Computed values

r²SCAN gives BaRuZnGa₂ (space group P4/mmm, no. 123) a unscreened plasma energy of free electrons of 3.28 eV, a least unscreened plasma energy over polarisations of 3.14 eV, a lowest plasmon of 0.86 eV, an interband onset of 0.88 eV, a width of clear window above plasmon of 0.02 eV and a sunlight absorbed by an opaque piece of 61 %.